DFT results

Formula	Space group	Case	Theory	Remark	Surface energy [J/m²]
(100) monoclinic iron platinum surface	C2/m, no. 12	4.3 Å thick film	DFT (r2SCAN)	-	1.80
(100) orthorhombic Zr3SiN surface	Cmcm, no. 63	5.1 Å thick film	DFT-LDA	doubtful: it includes the strain energy of another functional's geometry	2.53
(100) tetragonal Ru2HfSi2 surface	I4/mmm, no. 139	6.1 Å thick film	DFT (r2SCAN)	-	2.50
(100) orthorhombic IrHfGe surface	Pnma, no. 62	12.9 Å thick film	DFT (PBEsol)	-	2.21
(101) tetragonal Ni4Co surface	I4/m, no. 87	8.8 Å thick film	SevenNet-0 (machine-learned potential)	-	2.19
(010) orthorhombic Cu4Co3 surface	Imm2, no. 44	8.9 Å thick film	MEAM (force field)	-	1.61
(001) tetragonal Co8Mn surface	I4/mmm, no. 139	3.5 Å thick film	hybrid DFT (HSE06)	doubtful: it includes the strain energy of another functional's geometry	1.70
(110) tetragonal TaTi surface	P4/mmm, no. 123	8.2 Å thick film	PET-OMAD-S (machine-learned potential)	-	2.12
(100) tetragonal Mo5Ta3 surface	I4mm, no. 107	11.2 Å thick film	EAM (force field)	-	2.14
(11-20) trigonal Zn2HgSe2Te surface	P3m1, no. 156	8.4 Å thick film	HISS	doubtful: it includes the strain energy of another functional's geometry	0.25
(11-20) hexagonal MoMgN2 surface	P6_3/mmc, no. 194	4.3 Å thick film	r2SCAN+D3(BJ)	-	3.58
MgCrF6	P312	(11-20) surface, 7.2 Å film	DFT (r2SCAN)	-	0.99
(11-20) hexagonal GaNiPtSc surface	P6_3mc, no. 186	10.4 Å thick film	DFT (PBEsol)	-	1.69
(110) orthorhombic Ga2Zn2Hf surface	Cmcm, no. 63	7.6 Å thick film	DFT (PBEsol)	-	1.62
(11-20) trigonal AlGeP surface	P3m1, no. 156	5.9 Å thick film	PET-OMAD-S+D3(BJ) (machine-learned potential)	-	1.30
RhAsP	P21/c	(001) surface, 8.2 Å film	DFT (PBEsol)	-	1.34